formula & symmetry & system & theory & E$_{surf}$ [J m⁻²] \\
\hline
Sc$_2$Ge & Pnma, no. 62 & (013) surface & r²SCAN+rVV10 & 1.52 \\
ScPtSi & Pnma & (100) surface & r2SCAN & 1.77 \\
LaPdIn & P$\bar{6}$2m, no. 189 & (11$\bar{2}$0) surface & r2SCAN & 1.06 \\
LaAu & Cmcm, no. 63 & (010) surface & r2SCAN & 0.78 \\